First-principles data

| crystal | space group | system | method | remark | result | measured |
|---|---|---|---|---|---|---|
| L10 NiPt | P4/mmm | spins ferromagnetic | PBE | - | formation energy -0.09 eV per atom | Pt0.5Ni0.5 (alloy, Fm-3m): formation enthalpy -0.09601 eV/atom (298 K, solid solution, from solid Pt and Ni) |
| palladium | I4/mmm | - | GFN1-xTB (tight binding) | - | energy relative to hcp -0.17 meV/atom | - |
| InAl3As4 | P2/m | - | r²SCAN | - | shortest As nearest-neighbour distance 2.569 Å; maximum first-shell bond length around arsenic 2.831 Å | - |
| cesium lead fluoride | Pm-3m | same cell size and shape as CsCaF3 | RPBE+D3 | doubtful | harmonic average of the effective mass of holes over crystal directions 0.210 m₀ | - |
| Co2MoVP4 | P-6m2 | - | PBE | - | formation energy -0.64 eV per atom | - |
| CaIrO2S | P4/mmm | - | PBE | - | volume 15.6 Å³ per atom | - |
| Na2HfVO4 | P4/mmm | - | PET-OMat-S (machine-learned potential) | - | Voigt–Reuss–Hill shear modulus 91.88 GPa; modulus of elasticity (Hill average) 229.2 GPa; single-crystal elastic constant C11 306.5 GPa; single-crystal elastic constant C12 65.56 GPa; single-crystal elastic constant C13 46.19 GPa; single-crystal elastic constant C33 444.5 GPa | - |
| In2GaSb3 | Imm2 | - | PET-MAD-S 1.6 (machine-learned potential) | - | volume 32.9 Å³ per atom | - |